revM11 run on Pb3ZnS2Se2 [R3m] finished: calculated minimum vertical band gap = 5.635 eV